the reactant complex of the gas-phase protolysis TiCp(OH)2Cl + H2O → TiCp(OH)3 + HCl (singlet spin state) was studied in ωB97M-V//ωB97X-D3(BJ) (remark: not checked against measurements), where its ΔH(298 K) relative to separated reactants equals -32.3 kJ/mol.

Within r2SCAN ΔSCF, a Ti atom (bonded to 2 O at 1.97 to 2.16 Å, 2 N at 1.99 to 2.05 Å and 1 F at 2.22 Å; bonded to the added F; in the electrode's outer plane that the polarization points towards) at F on O's site (1.1 Å outside the electrode's outer plane that the polarization points towards) in a stack of orthorhombic Hf0.5Zr0.5O2 between TiN(111) electrodes (remark: atoms' shifts narrowly missed their lab check; one small model of the interface; includes a wider rearrangement of the stack; atoms move off their sites; the stack's own moments are left out) is found to have a Ti 2p3/2 CEBE (zero at E$_{F}$, scale calibrated to one measured line) of 454.65 eV and a Ti 2p core-electron binding energy (CEBE) minus its mean inside the electrode without the defect of -0.46 eV.